DFT results

* sodium hafnium antimonide NaHfSb2 (R-3m): r²SCAN+rVV10 calculated E_g 0.00 eV
* SnGa4Sb2Te (I-42m): the study of doping limits (r²SCAN, against HSE06's band edges) E_CBM − E_pin for n-type doping 0.37 eV, p-type doping limit relative to the valence band maximum 0.10 eV
* CaLaPt intermetallic (Pnma): r²SCAN ΔH_f -0.85 eV/atom
* TaNb2Si2 (P4/mbm), (221) surface: r²SCAN surface energy σ 2.24 J/m2
* barium lanthanum copper sulfide BaLaCuS3 (Cmcm), (132)-oriented surface: r²SCAN surface energy σ 0.62 J/m2
* Ca2AgSn2 (C2/m), (20-1) surface: r²SCAN WF 3.18 eV
* titanium nickel carbide Ti3NiC (Cmcm), (010)-oriented surface, spin polarisation off: r²SCAN surface energy σ 2.28 J/m2
* gallium aluminum antimonide GaAlSb2 (R3m), vanadium-on-Ga substitution: r²SCAN, against HSE06's band edges acceptor charge transition level referenced to the VBM 0.87 eV, deepest defect energy level (above the VBM or below the CBM, whichever is closer) 0.12 eV
* wurtz-stannite HgAg2GeS4 (Pmn21): r²SCAN ρ_calc 5.54 g/cm³, formation energy with respect to competing phases -6 meV atom⁻¹, E_coh per atom 3.02 eV/atom; vs experimental value: HgAg2GeS4 (orthorhombic): density 5.629 g/cm³ (calculated from X-ray cell)
* magnesium zinc telluride Mg3ZnTe4 (P-43m), Ni interstitial: r²SCAN+rVV10 Ni–host binding energy for a single guest atom -1.78 eV, effective volume of one added nickel atom 1.8 Å^3, M_tot(host cell + one Ni atom) − M_tot(host cell) 0.00 Bohr magnetons
* InZn2SbO6(01-15) slab (R3): r²SCAN surface energy σ 1.49 J/m2
* niobium gallium carbide Nb5GaC2 (Immm): r²SCAN lowest E_f (antisite pair) 2.62 eV
* LaAc4Pt4 intermetallic (C2/m): r²SCAN ΔH_f -1.16 eV/atom
* NbSn2 (Fddd), (001) surface: r²SCAN WF 4.34 eV
* Pd4Cu3 intermetallic (C2/m): r²SCAN calculated E_g 0.00 eV
* lanthanum copper germanide LaCu3Ge (Cmcm): r²SCAN+rVV10 bulk modulus B 103 GPa